crystal	system	method	result
the intermediate in the aqueous oxidation of the Ge-Ge bond of GeH(GeH3)F-GeH3 (a cluster model of germanium) by H2O2	3 further explicit waters, etchant at 1 mol/L, multistep oxidation; at this point: adduct	B3LYP-D4/C-PCM	Ge–Ge(leaving group) distance 2.444 Å; Ge–O bond distance (new bond) 2.032 Å; bond angle between the newly attached and departing groups 95 °
second intermediate in the aqueous cleavage of the Ge-Ge bond of Ge(GeH3)(OH)2-GeH3 (a cluster model of germanium) by OH⁻ with N(CH3)4⁺	3 further explicit waters, etchant at 1 mol/L, its parts already together, associative path; at this point: with the bond broken and a new group on the center	B3LYP-D4/C-PCM	Ge–Ge(leaving group) distance 4.365 Å
third transition state in the aqueous cleavage of the Ge-Ge bond of GeF3-GeH3 (a cluster model of germanium) by water	3 further explicit waters, in pure water, associative path; at this point: Ge-Ge breaks and 2 H transfers	B3LYP-D4/C-PCM	Ge–Ge(leaving group) distance 3.564 Å; imaginary frequency magnitude 122 cm⁻¹
the third transition state in the aqueous cleavage of the Ge-Ge bond of Ge(OH)3-GeH3 (a cluster model of germanium) by OH⁻	3 further explicit waters, etchant at 1 mol/L, associative path; at this point: H transfer	B3LYP-D4/C-PCM	Ge–Ge(leaving group) distance 4.165 Å; imaginary frequency magnitude 1382 cm⁻¹
third transition state in the aqueous cleavage of the Ge-Ge bond of GeF3-GeH3 (a cluster model of germanium) by HF2⁻	3 further explicit waters, etchant at 1 mol/L, associative path; at this point: Ge-Ge breaks	B3LYP-D4/C-PCM	Ge–Ge(leaving group) distance 3.695 Å; imaginary frequency magnitude 65 cm⁻¹
second transition state in the aqueous cleavage of the Ge-Ge bond of GeH2(OH)-GeH3 (a cluster model of germanium) by water	3 further explicit waters, in pure water, direct path with no adduct; at this point: H transfer	B3LYP-D4/C-PCM	Ge–Ge(leaving group) distance 4.232 Å; imaginary frequency magnitude 748 cm⁻¹
second intermediate in the aqueous cleavage of the Ge-Ge bond of Ge(GeH3)(OH)2-GeH3 (a cluster model of germanium) by H2F3⁻	3 further explicit waters, etchant at 1 mol/L, associative path; at this point: with the bond broken and a new group on the center	B3LYP-D4/C-PCM	Ge–Ge(leaving group) distance 4.078 Å; Ge–F bond distance (new bond) 1.789 Å; bond angle between the newly attached and departing groups 148 °
intermediate in the aqueous cleavage of the Ge-Ge bond of GeH2(OH)-GeH3 (a cluster model of germanium) by HF2⁻	3 further explicit waters, etchant at 1 mol/L, direct path with no adduct; at this point: with the bond broken and a new group on the center	B3LYP-D4/C-PCM	Ge–Ge(leaving group) distance 3.817 Å; Ge–F bond distance (new bond) 1.803 Å; bond angle between the newly attached and departing groups 164 °
intermediate in the aqueous cleavage of the Ge-Ge bond of GeH2(OH)-GeH3 (a cluster model of germanium) by water	3 further explicit waters, in pure water, direct path with no adduct; at this point: with the bond broken and a new group on the center	B3LYP-D4/C-PCM	Ge–Ge(leaving group) distance 4.237 Å
transition state in the aqueous oxidation of the Ge-Ge bond of GeH3-GeH3 (a cluster model of germanium) by peracetic acid	3 further explicit waters, etchant at 1 mol/L, one-step oxidation; at this point: 2 Ge-O bonds form, Ge-Ge breaks and O-O breaks	B3LYP-D4/C-PCM	Ge–Ge(leaving group) distance 2.600 Å; imaginary frequency magnitude 542 cm⁻¹; Ge···O distance for the bond being formed 2.416 Å; angle θ between the incipient bond and the bond to the leaving group (LG) 56 °
transition state in the aqueous oxidation of the Ge-Ge bond of Ge(GeH3)(SiH3)(OH)-GeH3 (a cluster model of SiGe) by peracetic acid	3 further explicit waters, etchant at 1 mol/L, one-step oxidation; at this point: 3 Ge-O bonds form, Ge-Ge breaks and O-O breaks	B3LYP-D4/C-PCM	Ge–Ge(leaving group) distance 2.610 Å; imaginary frequency magnitude 527 cm⁻¹; Ge···O distance for the bond being formed 2.289 Å; angle θ between the incipient bond and the bond to the leaving group (LG) 59 °
the second transition state in the aqueous oxidation of the Ge-Ge bond of GeH2(OH)-GeH3 (a cluster model of germanium) by H2O2	3 further explicit waters, etchant at 1 mol/L, multistep oxidation; at this point: Ge-O forms, Ge-Ge breaks and O-O breaks	B3LYP-D4/C-PCM	Ge–Ge(leaving group) distance 2.538 Å; imaginary frequency magnitude 486 cm⁻¹
third transition state in the aqueous cleavage of the Ge-Ge bond of GeH2(GeH3)-GeH3 (a cluster model of germanium) by HF2⁻ with NH4⁺	3 further explicit waters, etchant at 1 mol/L, its parts already together, direct path with no adduct; at this point: H transfer	B3LYP-D4/C-PCM	Ge–Ge(leaving group) distance 6.516 Å; imaginary frequency magnitude 613 cm⁻¹
intermediate in the aqueous cleavage of the Ge-Ge bond of GeH3-GeH3 (a cluster model of germanium) by OH⁻	3 further explicit waters, etchant at 1 mol/L, direct path with no adduct; at this point: with the bond broken and a new group on the center	B3LYP-D4/C-PCM	Ge–Ge(leaving group) distance 4.542 Å; Ge–O bond distance (new bond) 1.827 Å; bond angle between the newly attached and departing groups 39 °
the second transition state in the aqueous cleavage of the Ge-Ge bond of GeH3-GeH3 (a cluster model of germanium) by HF2⁻	3 further explicit waters, etchant at 1 mol/L, direct path with no adduct; at this point: H transfer	B3LYP-D4/C-PCM	Ge–Ge(leaving group) distance 3.576 Å; imaginary frequency magnitude 624 cm⁻¹
first intermediate in the aqueous cleavage of the Ge-Ge bond of GeH2(GeH3)-GeH3 (a cluster model of germanium) by HF2⁻ with NH4⁺	3 further explicit waters, etchant at 1 mol/L, its parts already together, direct path with no adduct; at this point: with the bond broken and a new group on the center	B3LYP-D4/C-PCM	Ge–Ge(leaving group) distance 3.562 Å; Ge–F bond distance (new bond) 1.898 Å; bond angle between the newly attached and departing groups 162 °